{"formula": "rhombohedral ordered Hf₀.₂Zr₀.₈N", "sg": "#166", "case": "ε_[0001] = -1.5%, uniaxial", "xc": "PBE", "density of states N(E) averaged over approximately EF ± 0.2 eV [states/eV per atom]": 0.355, "axial stress under uniaxial loading (tensile positive) [GPa]": -4.385}